Q: What does CCSD(T)//PBE0-D3(BJ) give for the gas-phase reaction As(CF3)Cl2 → AsCl2 + CF3?
A: The bond dissociation enthalpy at 298 K is 236.7 kJ/mol.

Q: What does CCSD(T)//PBE0-D3(BJ) give for the gas-phase reaction LaCp2(NEtMe) → LaCp2 + NEtMe (remark: not checked against measurements; a large T1 diagnostic)?
A: The bond dissociation enthalpy at 298 K is 346.4 kJ/mol.